Calculated properties

| Crystal | Symmetry | Case | Method | Result |
|---|---|---|---|---|
| ordered NaIn0.5Ga0.5Te2 | Pmm2 | - | DFT (PBEsol) | calculated band-gap energy 0.40 eV |
| ruthenium iron aluminum carbide RuFe2AlC | P4/mmm | magnetic ordering: UUD | N12 | D(E) averaged from about 0.4 eV below to about 0.4 eV above EF 0.947 states/eV per atom; spin polarization P close to the Fermi level -10.27 %; maximum atom-resolved spin moment 0.900 μ_B |
| MnAl2SnO6 | R3 | - | rigid-ion Morse (force field) | mean atomic volume 10.0 Å3/atom |
| Ba2PbGe2O7 | I4/mmm | at 10 GPa | DFT (PBEsol) | mean atomic volume 12.4 Å3/atom |